Calculated properties

Calculations on a Pt$_\text{i}$ center in alpha-quartz silica [#154] (spin magnetic moments of 0 and 1 μB in charge states 0 and -1, respectively) with HISS (remark: one charge is never the lowest (negative U); such values missed their lab check) yield a vertical photoionization energy (electron release from charge -1) of 3.83 eV and a vertical emission energy if radiative (hole capture at charge -1) of 5.15 eV.
With ωB97X-D3(BJ), we obtain for gaseous PMe2(OtBu) (name: (tert-butoxy)dimethylphosphine) a Hirshfeld charge on the P atom of 0.17 e, a Hirshfeld charge on each methyl ligand of -0.03 e and a Hirshfeld charge on the tert-butoxo ligand of -0.11 e.
Calculations on the Ti-decorated (10-11)[1-210] symmetric tilt grain boundary in hcp Ru (solute coverage of 1.52 nm⁻²) with PBEsol (remark: the same calculation in r2SCAN missed its lab check) yield a segregation energy from its most stable site in bulk Ru (negative if bound) (most stable site) of -0.27 eV.
With r2SCAN-D4//ωB97X-D3(BJ), we obtain for the gas-phase dissociative ionization e⁻ + SiF(OMe)2 → Si(OMe)2⁺ + F + 2 e⁻ (remark: not checked against measurements) a thermochemical threshold energy at 0 K of 13.05 eV.
With r2SCAN, we obtain for Ti substituting for Si at the metastable form of the coincidence interface of C54 TiSi2(001) with N-terminated TiN(111) (most stable site, one antisite atom per 1.38 nm², matched at 7:19 surface cells, rotated by 4.2°, TiN strained by -3.1% and -3.6%, with a the shortest axis and c the longest) (remark: an idealized interface, with no sites tried inside the TiN; the clean interface may be only metastable) a shortest Ti-N distance from the antisite atom of 1.97 Å, a shortest Ti-Si distance from the antisite atom of 2.69 Å, a Bader charge of the Ti antisite atom of 1.58 e, a Hirshfeld magnetic moment of the Ti antisite atom of 0.00 μB and a Voronoi volume of the Ti antisite atom of 12.7 Å³.
Calculations on a La$_\text{Al}$ center in zinc-blende aluminum arsenide [#216] (neutral defects at 1e20 cm⁻³) with HSE06 (partly with r2SCAN force constants) + T-matrix and Boltzmann transport (remark: the same calculation in r2SCAN missed its lab check; from a small supercell, whose images affect the defect strongly) yield a mean phonon-defect scattering rate (0.5 THz) of 0.37 ns⁻¹, a mean phonon-defect scattering rate (1 THz) of 250 ns⁻¹, a mean phonon-defect scattering rate (1.5 THz) of 41 ns⁻¹, a mean phonon-defect scattering rate (2 THz) of 54 ns⁻¹, a mean phonon-defect scattering rate (3 THz) of 75 ns⁻¹ and a mean phonon-defect scattering rate (4 THz) of 69 ns⁻¹.
Calculations on substitutional C at the Si site 4.2 Å below the Ru/Si-terminated CsCl-type RuSi(110) surface (carbon relaxes away from the ideal site) with BEEF-vdW on rescaled rev-vdW-DF2 geometries (remark: the same calculation in rev-vdW-DF2 missed its lab check on pure metals) yield a substitution energy (C taken from gaseous CH4 minus 2 H2, Si returned to solid Si) of 4.16 eV.
With scalar-relativistic r2SCAN, we obtain for an isolated pair of neutral H and V atoms (lowest electronic state found, spin-unrestricted) a net number of unpaired spins (0.25 Å apart) of 4, a net number of unpaired spins (0.3 Å apart) of 4, a net number of unpaired spins (0.35 Å apart) of 4, a net number of unpaired spins (0.4 Å apart) of 4, a net number of unpaired spins (0.45 Å apart) of 4 and a net number of unpaired spins (0.5 Å apart) of 4.
With r2SCAN-D4//PBE0-D3(BJ), we obtain for the gas-phase reaction Ti(OEt)4 + H2S → Ti(OEt)3(SH) + EtOH (remark: not checked against measurements) a reaction enthalpy at 298 K of 30.8 kJ/mol.
With G0W0 from r2SCAN + r2SCAN relaxation energies, we obtain for a La$_\text{C}$ center in diamond (carbon) (remark: not converged with the cell's size; less sure for a partly filled d or f shell; a charge may not be stable; an unsure finite-size correction; the host's gap may be too narrow; not checked against measurements) a transition level above valence band (+2/+1) of 0.38 eV.
With r2SCAN+rVV10, we obtain for the reaction RuCp2 → C10H9Ru* + H* (by C-H scission, on the surface's metal atoms; RuCp2 = bis(cyclopentadienyl)ruthenium) at a full inhibitor layer of acetylacetone (enol) (bound by Hacac → C5H7O2* + ½ H2; 3.4 per nm²) on bare TiN(100) slab (supercell area of 1.78 nm²) (remark: not checked against measurements; from a constrained structure, not a true saddle) a transition-state energy (relative to the separated reactants) of 5.09 eV, an activation barrier (from the adsorbed state) of 5.67 eV and a shift of the transition-state energy by the inhibitor (inhibited less uninhibited surface, each at its best site) of 4.35 eV.
Calculations on an O atom (neighbours Ga at 1.84 Å (which has 4 O), Ga at 1.85 Å (3 O), Zn at 2.08 Å (4 O); 2.9 Å from the defect) at an O vacancy (charge +1; the missing O was bonded to 2 Ga and 1 Zn; nearest metals Ga at 1.9 Å, Ga at 2.0 Å, Zn at 2.5 Å, Ga at 3.0 Å and Ga at 3.2 Å) in amorphous Ga-Zn oxide (Ga:Zn = 5:1) with r2SCAN (remark: not checked against measurements; a learned potential made the glass; this form is never the stable one in HSE06) yield an isotropic ¹⁷O hyperfine coupling of -80.0 MHz, a principal ¹⁷O hyperfine value (smallest in size) of -60.0 MHz, a principal ¹⁷O hyperfine value (middle in size) of -60.0 MHz and a principal ¹⁷O hyperfine value (largest in size) of -120 MHz.
Calculations on Ge–Si bond oxidation by peracetic acid in water (Ge(SiH$_3$)$_2$F–SiH$_3$ cluster model of SiGe) (multistep oxidation in 1 M etchant with 3 extra explicit solvent waters) with B3LYP-D4/C-PCM (remark: this method missed its lab check; ωB97M-V's barriers for Ge and SiGe are far above those from measured etch rates) yield a Gibbs energy rise at 25 °C (between the two points that set ωB97M-V's barrier) of 74.8 kJ/mol.
With rev-vdW-DF2, we obtain for Ag_In defect in a free-standing InSe monolayer (remark: not checked against measurements) a formation energy when neutral (from fcc Ag and solid In) of 1.71 eV.
With rev-vdW-DF2, we obtain for Cl adatom on Si-terminated NbSi$_2$(10-12) (remark: this method missed its lab check) an adsorption energy (negative if bound) of -3.73 eV and a formation energy (against HCl(g) and H2(g)) of -1.45 eV.
Calculations on the SiH(SiH$_3$)$_2$–Br + HF reaction in water (Si–Br cleavage, cluster model of Si following a halogen etch) (3 extra explicit H2O, [etchant] = 1 M, direct route, no adduct) with ωB97M-V/SMD//B3LYP-D4 (remark: this method missed its lab check; the change with temperature is unreliable; rough, as its top isn't a saddle) yield a Gibbs energy barrier at 80 °C (largest rise from the reactants or any minimum reached first) of 38.3 kJ/mol and a log10 of the Eyring rate per bond in s⁻¹ (80 °C, 1 mol/L of etchant) of 7.2.